DFT results

When an Sc_Ga + O_N complex at the (10-10)-plane 180° domain wall in wurtzite GaN (the zigzag inversion boundary IDB*, charge +1, defect at (0.333, 0.667, 0) and (-0.333, 0.333, 0) of the non-polar parent's cell, one defect per 99 Å² of wall, wall moving held flat) is calculated with r²SCAN+rVV10 (remark: not checked against measurements; the path didn't fully converge; uncorrected for its images' field, which can attract the wall), the highest overall climb for the wall to pass the defect (easier direction) is 3.726 eV and the highest overall climb for the wall to pass the defect (harder direction) is 3.744 eV.
When a Ga atom (with a share of the trapped electrons; neighbours O at 1.87, 1.92 and 1.93 Å; nearest metal Zn at 2.34 Å; 3.14 Å from the defect) at interstitial H (charge -1; as a hydroxyl; nearest metals In at 2.5 Å, Ga at 2.6 Å, In at 2.8 Å, In at 2.8 Å and Zn at 2.9 Å) in a-InGaZnO4 at a low density of 5.53 g/cm³ is calculated with HSE06 on r²SCAN geometries (remark: such values missed their lab check; a learned potential made the glass; it may ionize in a larger cell; metals trap two of the electrons, and in HSE06 such forms are almost never as stable as charge +1), the quadrupole coupling C_Q of ⁷¹Ga is 27.0 MHz and the field-gradient asymmetry η is 0.66.